{"compound": "Na3Ba3SbBi2", "space_group": "P31m", "method": "HSE06 hybrid DFT", "theoretical maximum gap around the Fermi energy [eV]": 1.108, "theoretical gap between the highest occupied and lowest unoccupied levels [eV]": 1.108}
{"compound": "AgRhGeS4", "space_group": "Imma", "system": "neutral point defect v_Rh, 28-site supercell", "method": "DD-r2SCANH", "remark": "doubtful: the moment doesn't fit the electron count, so bands are partly filled on this k-mesh", "theoretical maximum gap around the Fermi energy [eV]": 0.704, "theoretical gap between the highest occupied and lowest unoccupied levels [eV]": 0.000, "total spin moment m_s of the cell [μ_B]": 2, "largest local spin magnetic moment μ_spin [μ_B]": 0.218}
{"compound": "CaSn3S4", "space_group": "Cmmm", "system": "point defect Br_S (next to 2 Ca and 4 Sn), 1 out of 16", "method": "HSE06 hybrid DFT", "theoretical maximum gap around the Fermi energy [eV]": 0.274, "theoretical gap between the highest occupied and lowest unoccupied levels [eV]": 0.000}
{"compound": "Cd3STe2", "space_group": "P3m1", "system": "point defect Bi_S, 1 out of 4", "method": "HSE06 hybrid DFT", "theoretical maximum gap around the Fermi energy [eV]": 0.460, "theoretical gap between the highest occupied and lowest unoccupied levels [eV]": 0.460, "total spin moment m_s of the cell [μ_B]": 1, "largest local spin magnetic moment μ_spin [μ_B]": 0.311}
{"compound": "GeSe2", "space_group": "Fdd2", "system": "Rh substituting for Ge (site 2 of 2), 1 in 12", "method": "HSE06 hybrid DFT", "theoretical maximum gap around the Fermi energy [eV]": 1.122, "theoretical gap between the highest occupied and lowest unoccupied levels [eV]": 1.122, "total spin moment m_s of the cell [μ_B]": 1, "largest local spin magnetic moment μ_spin [μ_B]": 0.433, "observed": "undoped GeSe2 (amorphous): optical gap = 2.24 eV (298 K, approximate)"}
{"compound": "Ga2GeO5", "space_group": "Pnnm", "system": "P substituting for O (site 2 of 4), 1 in 20", "method": "optB86b-vdW", "remark": "doubtful", "theoretical maximum gap around the Fermi energy [eV]": 0.696}
{"compound": "Cd4HgS2Se3", "space_group": "P1", "system": "neutral Se vacancy (site 2 of 3), 30-atom cell", "method": "HSE06 hybrid DFT", "theoretical maximum gap around the Fermi energy [eV]": 1.789, "theoretical gap between the highest occupied and lowest unoccupied levels [eV]": 1.789}
{"compound": "AgCrO3F", "space_group": "C2/m", "system": "N substituting for O (1-fold site), 1 in 12", "method": "HSE06+D3(BJ)", "remark": "doubtful", "theoretical maximum gap around the Fermi energy [eV]": 1.458, "theoretical gap between the highest occupied and lowest unoccupied levels [eV]": 1.458, "total spin moment m_s of the cell [μ_B]": 1, "largest local spin magnetic moment μ_spin [μ_B]": 0.609}
{"compound": "SrCaSn2Te4", "space_group": "P2/m", "system": "neutral point defect v_Sn (site 1 of 2), 32-site supercell", "method": "HSE06 hybrid DFT", "theoretical maximum gap around the Fermi energy [eV]": 1.675, "theoretical gap between the highest occupied and lowest unoccupied levels [eV]": 0.000}
{"compound": "LaCrP2O8", "space_group": "P-3", "system": "neutral point defect Cr_P, 36-site supercell", "method": "DSH", "remark": "doubtful", "theoretical maximum gap around the Fermi energy [eV]": 5.144}
{"compound": "Sr3IrO6", "space_group": "P21/c", "system": "neutral point defect v_O (site 3 of 3), 40-site supercell", "method": "HSE12", "remark": "not the ground state; doubtful", "theoretical maximum gap around the Fermi energy [eV]": 0.780}
{"compound": "ordered Sn0.8Ge0.2Te", "space_group": "C2/m", "system": "neutral point defect Li_i, 30-site supercell", "method": "HSE06 hybrid DFT", "theoretical maximum gap around the Fermi energy [eV]": 0.202, "theoretical gap between the highest occupied and lowest unoccupied levels [eV]": 0.000}
{"compound": "TiRuO3", "space_group": "R-3", "method": "evGW@r2SCAN", "theoretical maximum gap around the Fermi energy [eV]": 1.204, "theoretical gap between the highest occupied and lowest unoccupied levels [eV]": 1.204}
{"compound": "MoOBr4", "space_group": "I4", "system": "neutral point defect v_Br, 30-site supercell", "method": "r2SCAN+rVV10", "theoretical maximum gap around the Fermi energy [eV]": 0.680, "theoretical gap between the highest occupied and lowest unoccupied levels [eV]": 0.000}
{"compound": "Li7TaO6", "space_group": "R3", "method": "TPSS", "theoretical maximum gap around the Fermi energy [eV]": 4.589, "theoretical gap between the highest occupied and lowest unoccupied levels [eV]": 4.589}
{"compound": "Sc2InN3", "space_group": "P2/m", "method": "MN15", "theoretical maximum gap around the Fermi energy [eV]": 3.492, "theoretical gap between the highest occupied and lowest unoccupied levels [eV]": 3.492}
{"compound": "ordered In0.875Ga0.125Se", "space_group": "P3m1", "system": "neutral point defect v_Se (site 8 of 8), 48-site supercell", "method": "rVV10", "theoretical maximum gap around the Fermi energy [eV]": 0.289, "theoretical gap between the highest occupied and lowest unoccupied levels [eV]": 0.289}
{"compound": "Pb7S3Se4", "space_group": "C2/m", "system": "point defect N_S (site 2 of 2), 1 out of 9", "method": "HSE06 hybrid DFT", "theoretical maximum gap around the Fermi energy [eV]": 0.738, "theoretical gap between the highest occupied and lowest unoccupied levels [eV]": 0.000}
{"compound": "SrCaSSe", "space_group": "R3m", "system": "neutral point defect v_Se, 28-site supercell", "method": "B3PW91", "theoretical maximum gap around the Fermi energy [eV]": 2.252, "theoretical gap between the highest occupied and lowest unoccupied levels [eV]": 1.154}
{"compound": "Mg2Cd3Se2Te3", "space_group": "I-4m2", "method": "DD-PBE0", "theoretical maximum gap around the Fermi energy [eV]": 2.099, "theoretical gap between the highest occupied and lowest unoccupied levels [eV]": 2.099}
{"compound": "zircon-type BiVO4", "system": "point defect Zr_Bi, 1 out of 6", "method": "DD-r2SCANH", "theoretical maximum gap around the Fermi energy [eV]": 2.804, "theoretical gap between the highest occupied and lowest unoccupied levels [eV]": 0.699, "total spin moment m_s of the cell [μ_B]": 1, "largest local spin magnetic moment μ_spin [μ_B]": 0.418}
{"compound": "SnHfGe2O7", "space_group": "C2", "system": "point defect Ga_Ge, doped with 25% gallium", "method": "DFT-LDA", "theoretical maximum gap around the Fermi energy [eV]": 1.990, "theoretical gap between the highest occupied and lowest unoccupied levels [eV]": 0.000}
{"compound": "Ga7P6As", "space_group": "Cm", "system": "neutral point defect v_P (site 6 of 6), 28-site supercell", "method": "MS1", "theoretical maximum gap around the Fermi energy [eV]": 0.549, "theoretical gap between the highest occupied and lowest unoccupied levels [eV]": 0.000}
{"compound": "K2SiAs2", "space_group": "Ibam", "system": "Ga substituting for Si, 1 in 10", "method": "HSE06 hybrid DFT", "theoretical maximum gap around the Fermi energy [eV]": 1.693, "theoretical gap between the highest occupied and lowest unoccupied levels [eV]": 0.000}